First-principles data

1. AgAl3As2Te2 (P-4m2), S substituting for Te, 1 in 8: PBEsol substitution energy -0.88 eV
2. tetragonal CoNbGe₂ (P4/nmm): vdW-DF3-opt2 density of electronic states g(E) within roughly 0.2 eV on either side of the Fermi level 0.551 states/eV per atom
3. triclinic CsHSe (P-1), neutral cesium vacancy defect, 36-atom simulation cell: PBEsol average displacement of first-nearest-neighbor atoms away from the defect site -0.068 Å, greatest distance moved by any host atom 0.780 Å
4. orthorhombic TiMo₃Se₆Te₂ (Imm2), bromine-on-selenium substitution (next to 3 Mo), 1 out of 12: SevenNet-0 (machine-learned potential) (remark: doubtful: it includes the strain energy of another functional's geometry) substitution energy 0.65 eV